- NiCu2Sn4 [#12]: DFT-r2SCAN a 12.36 Å, lattice parameter b 4.144 Å, lattice constant c 5.363 Å, theoretical density 8.277 g/cm3, mean NN distance 2.585 Å, angle β between the conventional lattice vectors a and c 105.3 degrees
- MoTaS2Se2 [#187]: r2SCAN+D3(BJ) a 3.313 Å, lattice constant c 12.58 Å, theoretical density 6.929 g/cm3, mean NN distance 2.496 Å, shortest Ta nearest-neighbour distance 2.465 Å, maximum first-shell Ta–neighbour separation r_max 2.465 Å